When Ag3 Ba3 In1 [Cmcm, orthorhombic] is calculated with r²SCAN, the shear modulus is 10.8 GPa, the tensile modulus is 29.0 GPa, the ν is 0.34, the ρ is 6.11 g cm⁻³, the bulk modulus (K) is 30.0 GPa and the universal anisotropy index A^U is 0.49.
We ran r2SCAN+U on FeGeO3 clinopyroxene and found that its shear modulus is 52.8 GPa, its tensile modulus is 139 GPa, its ν is 0.31, its ρ is 5.11 g cm⁻³, its bulk modulus (K) is 119 GPa and its universal anisotropy index A^U is 0.44. Experimentally, FeGeO3 (phase not stated) has a bulk modulus of 90 GPa.
We ran r²SCAN on CaZnZr2N4 [Cmcm] and found that its shear modulus is 103 GPa, its tensile modulus is 255 GPa, its ν is 0.24, its ρ is 5.59 g cm⁻³, its bulk modulus (K) is 164 GPa and its universal anisotropy index A^U is 0.34.
When AgBiTe2 [R-3m] is calculated with r2SCAN+rVV10, the shear modulus is 21.3 GPa, the tensile modulus is 56.7 GPa, the ν is 0.33, the ρ is 8.18 g cm⁻³, the bulk modulus (K) is 56.1 GPa and the universal anisotropy index A^U is 0.55. Experimentally, AgBiTe2 (phase not stated) has a density of 8.14 g/cm³ (X-ray density).
We ran r²SCAN on Ba2 Cu1 O6 Po1 [Fm-3m, cubic] and found that its shear modulus is 61.0 GPa, its tensile modulus is 158 GPa, its ν is 0.30, its ρ is 7.59 g cm⁻³, its bulk modulus (K) is 129 GPa and its universal anisotropy index A^U is 0.68.
We ran r²SCAN on ZrIn6 [Fm-3m] and found that its shear modulus is 24.3 GPa, its tensile modulus is 64.5 GPa, its ν is 0.33, its ρ is 7.40 g cm⁻³, its bulk modulus (K) is 61.8 GPa and its universal anisotropy index A^U is 0.02.
When Sn7 Ti10 [P-31m, trigonal] is calculated with r²SCAN, the shear modulus is 59.0 GPa, the tensile modulus is 150 GPa, the ν is 0.27, the ρ is 6.68 g cm⁻³, the bulk modulus (K) is 108 GPa and the universal anisotropy index A^U is 0.67.
We ran r2SCAN+rVV10 on BiHgN [C2/m] and found that its shear modulus is 5.6 GPa, its tensile modulus is 15.1 GPa, its ν is 0.34, its ρ is 7.56 g cm⁻³, its bulk modulus (K) is 8.7 GPa and its universal anisotropy index A^U is 9.1.
We ran r²SCAN on Gd1 O2 [C2/m, monoclinic] and found that its shear modulus is 58.3 GPa, its tensile modulus is 155 GPa, its ν is 0.33, its ρ is 7.79 g cm⁻³, its bulk modulus (K) is 149 GPa and its universal anisotropy index A^U is 1.2.
When Al4 Ca2 Ga3 Mg1 [P-4m2, tetragonal] is calculated with r²SCAN, the shear modulus is 37.4 GPa, the tensile modulus is 92.7 GPa, the ν is 0.24, the ρ is 3.39 g cm⁻³, the bulk modulus (K) is 58.4 GPa and the universal anisotropy index A^U is 0.28.
We ran r²SCAN on Ni1 Pd3 Y4 [Pm, monoclinic] and found that its shear modulus is 26.5 GPa, its tensile modulus is 72.1 GPa, its ν is 0.36, its ρ is 7.01 g cm⁻³, its bulk modulus (K) is 86.1 GPa and its universal anisotropy index A^U is 0.74.
When Bi2 La4 O1 [I4/mmm, tetragonal] is calculated with r2SCAN+rVV10, the shear modulus is 29.9 GPa, the tensile modulus is 77.8 GPa, the ν is 0.30, the ρ is 7.90 g cm⁻³, the bulk modulus (K) is 63.1 GPa and the universal anisotropy index A^U is 0.62.
When C15H26Br2N2Zn [P1] is calculated with r2SCAN+rVV10, the shear modulus is 5.7 GPa, the tensile modulus is 14.9 GPa, the ν is 0.30, the ρ is 1.88 g cm⁻³, the bulk modulus (K) is 12.3 GPa and the universal anisotropy index A^U is 2.5.
When Cu4 Rb1 S3 [P4/mmm, tetragonal] is calculated with r²SCAN, the shear modulus is 22.7 GPa, the tensile modulus is 59.5 GPa, the ν is 0.31, the ρ is 5.04 g cm⁻³, the bulk modulus (K) is 51.3 GPa and the universal anisotropy index A^U is 0.60. In the lab, Cu4 Rb1 S3 (P4/mmm) shows a density of 4.975 g/cm³ (tetragonal, X-ray density).
We ran r²SCAN on Ca1 In6 Ni1 [P4/mmm, tetragonal] and found that its shear modulus is 24.8 GPa, its tensile modulus is 64.8 GPa, its ν is 0.31, its ρ is 6.74 g cm⁻³, its bulk modulus (K) is 56.3 GPa and its universal anisotropy index A^U is 0.08.
We ran r²SCAN on Ca1 P2 Rh2 [I4/mmm, tetragonal] and found that its shear modulus is 78.3 GPa, its tensile modulus is 199 GPa, its ν is 0.27, its ρ is 6.57 g cm⁻³, its bulk modulus (K) is 146 GPa and its universal anisotropy index A^U is 0.09.
We ran r²SCAN on Ti5WZn2 [I4/mmm] and found that its shear modulus is 42.1 GPa, its tensile modulus is 114 GPa, its ν is 0.35, its ρ is 7.16 g cm⁻³, its bulk modulus (K) is 129 GPa and its universal anisotropy index A^U is 0.91.
We ran r2SCAN+rVV10 on BaLaCuTe3 [Cmcm] and found that its shear modulus is 13.1 GPa, its tensile modulus is 35.2 GPa, its ν is 0.34, its ρ is 6.04 g cm⁻³, its bulk modulus (K) is 37.4 GPa and its universal anisotropy index A^U is 10.
When monoclinic In2Ge2O7 is calculated with r²SCAN, the shear modulus is 53.8 GPa, the tensile modulus is 144 GPa, the ν is 0.34, the ρ is 5.66 g cm⁻³, the bulk modulus (K) is 147 GPa and the universal anisotropy index A^U is 0.37.
When La5 Mo2 O12 [P1, triclinic] is calculated with r2SCAN+U, the shear modulus is 50.8 GPa, the tensile modulus is 135 GPa, the ν is 0.33, the ρ is 6.07 g cm⁻³, the bulk modulus (K) is 135 GPa and the universal anisotropy index A^U is 0.16.
We ran r²SCAN on Ge4 Pt1 [P4/nbm, tetragonal] and found that its shear modulus is 30.2 GPa, its tensile modulus is 81.2 GPa, its ν is 0.35, its ρ is 9.01 g cm⁻³, its bulk modulus (K) is 87.0 GPa and its universal anisotropy index A^U is 1.3.
We ran r²SCAN on Al4 Au3 Ca2 Mg1 [P-4m2, tetragonal] and found that its shear modulus is 23.9 GPa, its tensile modulus is 64.9 GPa, its ν is 0.36, its ρ is 6.50 g cm⁻³, its bulk modulus (K) is 76.6 GPa and its universal anisotropy index A^U is 0.97.
When Ba4 I6 O1 [P63mc, hexagonal] is calculated with r2SCAN+rVV10, the shear modulus is 11.5 GPa, the tensile modulus is 30.1 GPa, the ν is 0.31, the ρ is 5.10 g cm⁻³, the bulk modulus (K) is 25.8 GPa and the universal anisotropy index A^U is 0.06.
When Ge3 La2 Mn1 Ni4 [P-4m2, tetragonal] is calculated with r²SCAN, the shear modulus is 42.6 GPa, the tensile modulus is 114 GPa, the ν is 0.34, the ρ is 7.63 g cm⁻³, the bulk modulus (K) is 115 GPa and the universal anisotropy index A^U is 0.56.